[HSE06] LaV0.25Sc0.75O3 [Pnma], random alloy: calculated Eg = 3.0 eV